DFT results

| compound | symmetry | case | theory | remark | result | observed |
|---|---|---|---|---|---|---|
| LiBa4B3N6 | #229 | - | HSE06 | - | theoretical density 4.633 g/cc; mean distance to the closest neighbouring atom 1.860 Å; cell parameter a 7.842 Å; average distance between Ba and its 6 nearest neighbours 2.840 Å | density 4.564 g/cm³ (cubic, X-ray density), a = 7.88 Å (cubic) |
| TlCrVI6 | #149 | (11-20) surface plane, film 10.6 angstroms in thickness | LDA | doubtful: it includes the strain energy of another functional's geometry | E_surf 0.32 J m⁻² | - |
| AgCuS6 | #12 | ultrathin sheet, 1-layer slab | r²SCAN+D3(BJ) | - | average DOS within approximately ±0.2 eV of the Fermi level 0.341 states/eV per atom | - |
| BaMg | P4/mmm | - | r²SCAN | - | average DOS within approximately ±0.2 eV of the Fermi level 0.827 states/eV per atom; avg. Fermi velocity vF 5.225 10⁵ m/s | - |
| Ti2Mo2Ru | I4/mmm | Zr substituting for Ti, 1 in 10 | r²SCAN | - | cell parameter a 3.121 Å; c 15.80 Å; mean distance between the dopant and its 14 nearest neighbours 2.930 Å; relative variation of the volume per atom 1.538 % | - |
| Ni6In2SnSb | P2 | Pb substituting for In (site 2 of 2), 1 in 6 | optB88-vdW | - | average DOS within approximately ±0.4 eV of the Fermi level 0.591 states/eV per atom | - |
| Ca2LaTaO6 | #12 | (010) surface plane, film 8.8 angstroms in thickness | PBEsol | doubtful: the cells may differ in a second way, such as a distortion that only some of them made, so their differences needn't come from the stated change | electron affinity (EA) 3.61 eV | - |
| SrPdZnGe2 | #119 | Pt_Pd defect, 1 of 5 replaced | BEEF-vdW | doubtful: it includes the strain energy of another functional's geometry | ΔE_sub -0.10 eV | - |
| ScGa3Al2N6 | #146 | - | HSE06 | - | calculated largest energy gap near the Fermi level 3.971 eV; calculated energy of the lowest unoccupied state relative to the highest occupied state 3.971 eV | - |
| Ta5Nb | #166 | - | HISS | - | calculated energy gap 0.00 eV | - |
| BeLa3AlS7 | P63 | Ge substituting for Al, 1 in 4 | PBEsol | - | ΔE_sub 2.64 eV | - |
| K3GeSe3 | #12 | Vac_Se^{0} defect (7-fold site), 28-atom host supercell | HSE06 | - | calculated largest energy gap near the Fermi level 2.203 eV; calculated energy of the lowest unoccupied state relative to the highest occupied state 2.203 eV | - |
| plutonium tribromide (PuBr3) | #63 | - | rVV10+SOC | - | maximum site-projected spin moment 4.729 Bohr magnetons; max. abs. orbital moment on a single atom 2.983 Bohr magnetons | - |
| Rb2PdO2 | #71 | (010) surface plane, film 9.2 angstroms in thickness | LDA | doubtful: it includes the strain energy of another functional's geometry | E_surf 1.00 J m⁻² | - |
| B2 YZn | #221 | Al_Zn defect, 1 of 16 replaced | r²SCAN | - | ΔE_sub -0.18 eV | - |
| Nb4Co3Ni3Al2 | #6 | - | r²SCAN+rVV10 | - | ΔHf -0.28 eV atom⁻¹ | - |